First-principles data

At the r2SCAN+rVV10 level, cubic ScPtAs [F$\bar{4}$3m] shows an atomic volume of 19.0 Å³/atom.

At the r2SCAN+rVV10 level, monoclinic Au$_3$SbSe$_4$ [C2/c] (no spin) shows an enthalpy of formation of -0.12 eV atom⁻¹.